Simulation summary

A neutral vacancy on the Sb sublattice (site 1 of 2) in MgSb4Te7 (space group P-3m1, no. 164) (48-atom supercell, elemental reference states) was studied in LDA (remark: doubtful: it includes the strain energy of another functional's geometry), where its E_f equals 2.1 eV.
Within HISS, a (010)-oriented TiBa2S3Se surface (space group Immm, no. 71) (film 12.2 angstroms in thickness) is found to have an EA of 4.1 eV.